Calculated properties

When the reaction Ru(CH2CHCH2)2(cod)(g) + 3 CH3CH(CH3)OH(g) → Ru(s) + 3 CH3C(CH3)O(g) + 14/3 CH3CHCH2(g) (cod: 1,5-cyclooctadiene) is calculated with optB88-vdW//rev-vdW-DF2 (remark: this method missed its lab check, putting depositions too far uphill), the electronic reaction energy is 0.65 eV, the reaction free energy with each gas at 1 bar (200 °C) is -3.68 eV, the reaction free energy with each gas at 1 bar (300 °C) is -4.50 eV and the reaction free energy with each gas at 1 bar (400 °C) is -5.30 eV.
When the gas-phase reaction InH2(hmds) → InH + SiMe3(NHSiMe3) (hmds: bis(trimethylsilyl)amido) is calculated with CCSD(T)//PBE0-D3(BJ) (remark: not checked against measurements), the reaction enthalpy at 298 K is 28.1 kJ/mol.
When an O atom (bonded to 2 In and 2 Zn; 3.68 Å from the defect) at interstitial H (charge -1; as H on metal; nearest metals Ga at 1.8 Å, In at 1.8 Å, Zn at 2.5 Å, In at 2.8 Å and Ga at 2.8 Å) in a-In–Ga–Zn–O with cation ratio In:Ga:Zn = 4:2:3 is calculated with r2SCAN (remark: not checked against measurements; a learned potential made the glass; usually not the lowest form at this charge; without the cell's charged background, about 0.2 eV higher per unit of positive charge; with the core hole its sign may differ), the initial-state O 1s binding-energy shift (relative to its element's mean in the defect-free film) is 0.30 eV and the initial-state O 1s binding-energy shift (relative to the same atom without the defect) is 0.04 eV.
When a surface Ga atom (bonded to 4 O, and to O of the adsorbate; 2.6 Å below the adsorbate-free surface's top heavy atom) beside intact adsorbed H2O on a-InGaZnO4 functionalized with OH at 6.9 groups/nm² (coverage 0.86 per nm²) is calculated with PBEsol ΔSCF on r2SCAN+rVV10 geometries (remark: its lab check passed, but had no case like this; one small patch, and a learned potential made the glass; the surface is metastable, as it has a lower form), the core-level Ga 2p3/2 binding-energy shift (relative to the substrate's own line) is 0.50 eV.